r²SCAN predicts that TlSr2TaO6 (P21/c) has a crystallographic density D_x of 7.79 g/cm3, an energy relative to competing phases of -7 meV atom⁻¹ and an E_coh per atom of 5.72 eV/atom.
r²SCAN predicts that Zr2In (P63/mmc) has a crystallographic density D_x of 7.35 g/cm3, an energy relative to competing phases of 9 meV atom⁻¹, an E_coh per atom of 4.93 eV/atom and a density of states at the Fermi level of 1.06 per eV per atom.
r²SCAN gives CuCdGaS3 (Cm) a crystallographic density D_x of 4.58 g/cm3, an energy relative to competing phases of 28 meV atom⁻¹ and an E_coh per atom of 3.49 eV/atom.
r²SCAN gives In2O3 (R-3) a crystallographic density D_x of 7.01 g/cm3, an energy relative to competing phases of 41 meV atom⁻¹ and an E_coh per atom of 4.47 eV/atom. Experiment gives In2O3 (Ia-3) a cohesive energy of 4.46 eV per atom (heats of formation). Experiment gives In2O3 (cubic Tl2O3 type, Ia-3) a density of 7.14 g/cm³.
r²SCAN predicts that ScAl4N5 (R3m) has a crystallographic density D_x of 3.42 g/cm3, an energy relative to competing phases of 103 meV atom⁻¹ and an E_coh per atom of 5.87 eV/atom.
r2SCAN+U gives MgW2O6 (Pmn21) a crystallographic density D_x of 7.78 g/cm3 and an energy relative to competing phases of 133 meV atom⁻¹.
r²SCAN gives La5RuGe3 (P63/mcm) a crystallographic density D_x of 6.54 g/cm3, an energy relative to competing phases of 152 meV atom⁻¹, an E_coh per atom of 4.85 eV/atom and a density of states at the Fermi level of 0.57 per eV per atom.
r2SCAN+rVV10 predicts that BiFeS3 (Pcca) has a crystallographic density D_x of 5.03 g/cm3, an energy relative to competing phases of 125 meV atom⁻¹ and an E_coh per atom of 3.72 eV/atom.